First-principles data

NiC2N2S2 (space group C2/m) | rVV10 | theoretical gap between filled and empty levels: 0.484 eV
CoNi3 (space group P-6m2), (11-20) surface, 6.1 Å film | HSE06 (remark: doubtful: the cells may be in different spin or electronic states, so their differences needn't come from the stated change) | net magnetic moment: 1.14 μB per atom
RuMg3(100) slab (space group I4/mmm), 8.2 Å thin film | HISS (remark: doubtful: it includes the strain energy of another functional's geometry) | surface energy: 1.00 J/m²
Mg2LaPd (space group Cmcm) | HSE06 | bulk modulus: 55 GPa
OsRuTe4(110) slab (space group P2/m), 6.4 Å thin film | r²SCAN | surface energy: 0.81 J/m²
Au6PdBa2Si (space group R-3m) | HSE06 | theoretical band gap: 0.00 eV
Al2NiNb(100) slab (space group I-4m2), 7.5 Å thin film | r²SCAN | surface energy: 1.93 J/m²
SnIn3Au10Co2 (space group Cm) | GGA-PBEsol | formation energy: -0.01 eV per atom
Cu7GaPt8 (space group P2/m), well-separated dopants | HSE06 (remark: doubtful: it includes the strain energy of another functional's geometry) | interaction energy of the pair (negative for attraction): 0.020 eV
Zn4Sn3MgO8 (space group Pm), sulfur incorporated on the oxygen sublattice (SO) (site 8 of 8), 1 out of 16 | HSE06+D3(BJ) | substitution energy: 2.75 eV
Heusler Ni2MgSb(110) slab, 10.8 Å thin film | LDA (remark: doubtful: it includes the strain energy of another functional's geometry) | surface energy: 1.01 J/m²
In2BaS2Se2 (space group Cccm), phosphorus incorporated on the sulfur sublattice (PS), 1 out of 8 | HSE06 | theoretical widest gap near the Fermi level: 1.400 eV | theoretical gap between filled and empty levels: 1.400 eV | net spin moment of the cell: 1 μB | largest spin moment on one atom: 0.522 μB